Ta-segregated Σ5(310) GB in Cu by DFT (PBE) => boundary energy -0.110 J/m², segregation energy -1.28 eV per solute, embrittling potency -0.813 eV per solute, segregation energy of the least bound solute -1.28 eV
Zr Σ7(21-30) grain boundary with two Ni atoms by VASP (PBEsol) => boundary energy -0.743 J/m², segregation energy -1.71 eV per solute, boundary expansion 0.418 Å
Cu Σ5(210) with B and Mo by DFT (PBE) => boundary energy -0.856 J/m², work of separation 2.93 J/m², segregation energy of the least bound solute -1.93 eV, boundary expansion 0.919 Å